Computed values

Crystal, Space group, Case, Method, Remark, Result
YGe64, P-43m, interstitial Ne, DFT-r2SCAN, -, binding energy of one added Ne atom -1.50 eV; volume that one added Ne atom takes up 12.2 Å³; change of the cell's net moment with one Ne atom added 0.00 μB
Ta3SiC2, P63/mmc, interstitial Ne, DFT-r2SCAN, with the framework broken, binding energy of one added Ne atom -4.79 eV
tetragonal CdP₂, -, Ne interstitial defect (Neᵢ), DFT-r2SCAN, -, binding energy of one added Ne atom -0.73 eV; volume that one added Ne atom takes up 7.0 Å³; change of the cell's net moment with one Ne atom added 0.00 μB
Mo3Zn3N, Fd-3m, interstitial Ne, DFT-r2SCAN, -, binding energy of one added Ne atom -6.67 eV; volume that one added Ne atom takes up 18.6 Å³; change of the cell's net moment with one Ne atom added 0.00 μB
tetragonal Cu₃SbTe₄, I4̄2m, Ne interstitial defect (Neᵢ), r2SCAN+rVV10, -, binding energy of one added Ne atom -1.07 eV; volume that one added Ne atom takes up 10.6 Å³; change of the cell's net moment with one Ne atom added 0.00 μB
orthorhombic BaNiGe, Pnma, Ne interstitial defect (Neᵢ), DFT-r2SCAN, -, binding energy of one added Ne atom -1.26 eV; volume that one added Ne atom takes up 14.3 Å³; change of the cell's net moment with one Ne atom added 0.00 μB
tetragonal Co₉Si₄B₂, I4̄2m, Ne interstitial defect (Neᵢ), DFT-r2SCAN, with the framework broken, binding energy of one added Ne atom -4.66 eV
orthorhombic HgZn₂O₃, Fdd2, Ne interstitial defect (Neᵢ), DFT-r2SCAN, with the framework broken, binding energy of one added Ne atom -2.26 eV